{"compound": "rhombohedral InPo", "space_group": "No. 160", "method": "r2SCAN+rVV10", "opaque-surface solar absorptance α_sol [%]": 62, "fraction of daylight transmitted by a 10-nm-thick film [%]": 35, "hyperbolic bandwidth [eV]": 0.00, "mean interband ε″ (800–2500 nm)": 1.6}